Simulation summary

a-InGaZnO$_{4}$ (cooling rate 3 K/ps), O atom (bonded to 1 In, 2 Ga and 1 Zn; 2.90 Å from the defect) at an O vacancy (charge +2; the missing O was bonded to 1 In, 1 Ga and 1 Zn; nearest metals Zn at 2.3 Å, Zn at 2.8 Å, Ga at 3.0 Å, Ga at 3.0 Å and In at 3.2 Å) by r²SCAN (remark: such values missed their lab check; a learned potential made the glass; the sign means little, as η is near 1) → C_Q(¹⁷O) -2.73 MHz, EFG asymmetry parameter η 0.90